DFT results

At the GGA-PBEsol level, a neutral Ta vacancy defect (Vac(Ta)) (site 3 of 3) in Al2TaTi (Amm2) (24-atom cell) shows a mean outward shift of the defect site's first shell of neighbours of -0.031 Å and a largest shift of a host atom of 0.081 Å.
At the GGA-PBEsol level, the (100) face of laurionite-type HPbOBr (10.9 Å film) shows an electron affinity of 3.81 eV.
At the GGA-PBEsol level, the (001) surface of FeRu (Fd-3m) (7.3 Å film) (remark: not the ground state) shows a work function of 4.79 eV.
At the r2SCAN meta-GGA level, a neutral Y vacancy defect (Vac(Y)) in MgAgY (P31m) (27-atom cell) shows a mean outward shift of the defect site's first shell of neighbours of -0.095 Å and a largest shift of a host atom of 1.194 Å.
According to GGA-PBEsol, CoVSi (F-43m) has an elastic constant C44 of 118.5 GPa and a Poisson's ratio (Hill average) of 0.272.
According to PET-OMAD-S (machine-learned potential), Sn8AuPd (C222) has a lowest optical phonon at the zone centre (negative if imaginary) of 37.22 cm⁻¹.
At the rev-vdW-DF2 level, Bi2SbGaTe6 (Cm) shows a lattice constant a of 20.44 Å, a lattice constant b of 4.291 Å, a lattice constant c of 7.495 Å, a density of 7.023 g/cm³, a mean distance to the nearest neighbour of 2.961 Å and a β of the conventional cell of 98.42 °.
According to GGA-PBEsol, the (11-20) face of ZnCdSeTe (R3m) (6.4 Å film) has a mean distance to the nearest neighbour of 2.495 Å, a distance between the film's outermost nuclei of 4.647 Å and a shortest distance between two atoms of 2.373 Å.
At the GGA-PBE level, ordered Sc0.5In0.5N (R-3m) shows an elastic constant C13 of 90.71 GPa, an elastic constant C33 of 341.6 GPa, an elastic constant C44 of 77.23 GPa, a Poisson's ratio (Hill average) of 0.265, a longitudinal speed of sound in a polycrystal of 7.047 km/s and a transverse speed of sound in a polycrystal of 3.986 km/s.
At the RPBE level, a neutral O self-interstitial (O(i)) in Nb2YLaO8 (C2) (24-atom cell) shows a computed widest gap near the Fermi level of 3.096 eV and a computed gap between filled and empty levels of 3.096 eV.
At the GGA-PBE level, Ge on the Ga site (Ge(Ga)) in GaIn3Se2S2 (Pm) (1 in 4) shows a lattice constant a of 4.919 Å, a lattice constant b of 4.009 Å, a lattice constant c of 10.74 Å, a mean distance from the doped site to its 4 nearest neighbours of 2.614 Å and a change in volume per atom of -1.698 %.
At the revPBE+D3(BJ) level, the (10-10) face of ordered Mg0.5Zn0.5Se (R-3m) (4.4 Å film) shows an ionization potential of 4.28 eV.
According to AM05, a neutral Sn antisite on the Pb site (Sn(Pb)) (next to 4 S and 2 Se) in Sn4Pb2S3Se3 (Pm) (24-atom cell) (remark: doubtful: the k-points may have missed a band edge, or a crossing of bands) has a computed gap between filled and empty levels of 0.126 eV.
According to GGA-PBE, the (100) surface of BiSi2TaO8 (I-4m2) (10.3 Å film) has an ionization potential of 6.60 eV.
According to HSE06@PBE, HfSi5N8 (I-4) has a computed widest gap near the Fermi level of 4.772 eV and a computed gap between filled and empty levels of 4.772 eV.
At the HSE06@PBE level, a two-dimensional (2D) nanosheet of Sn2ZrHfS8 (Pm) (2 layers) shows an electron affinity of 5.00 eV.